crystal	symmetry	case	functional	remark	result
ZrPd2Cu	I4/mmm	-	SevenNet-l3i5 (machine-learned potential)	-	Hill shear modulus 43.38 GPa; VRH-averaged elastic modulus E 119.0 GPa; elastic stiffness c11 178.6 GPa; elastic stiffness c12 133.4 GPa; elastic stiffness c13 137.3 GPa; elastic stiffness c33 228.1 GPa
BiTlSeTe	P-6m2	-	DFT-r2SCAN	-	formation enthalpy -0.42 eV per atom
YbMn2Ga2	I4/mmm	-	MS-B86bl	not the ground state	mean atomic volume 18.0 Å3/atom
VMnCoPt	Pmmm	-	DFT-r2SCAN	doubtful	formation enthalpy -0.43 eV per atom
CaAgBi	P63mc	at 2 GPa	DFT-HSE06	-	calculated lowest direct bandgap 0.266 eV
C4H9Cl2F3O3PTeSb	P21/c	-	SevenNet-l3i5+D3(BJ) (machine-learned potential)	-	bulk elastic modulus 11 GPa
Mg3Cd3Se4Te2	P3m1	-	DFT-r2SCAN	-	bulk elastic modulus 46 GPa
Mn4FeRu3Ni4In4	P-43m	-	DFT-r2SCAN	-	calculated E_g 0.00 eV